Calculated properties

near-interface oxygen vacancy in a-HfO2/a-SiO2, structural model 2, 1.2 Å into the amorphous SiO2 from interface 1, total charge 0, reaction: Si-Si + HF → Si-F + H-Si by RPBE (remark: one path at one site in one model; an end point may not be fully relaxed; may include a change elsewhere in the stack; the products have a lower arrangement; not checked against measurements) → energy change from the isolated neutral site and gaseous HF to the final state 0.12 eV